{"compound": "HfZrSn2S8", "space_group": "C222", "method": "vdW-DF-cx", "remark": "doubtful: it includes the strain energy of another functional's geometry", "energy of mixing from ZrSnS4 and HfSnS4 in the I-4m2 structure [meV/atom]": 0.002}